When HfFe4Au (space group F-43m) is calculated with SCAN+rVV10, the heat of formation is -0.25 eV/atom.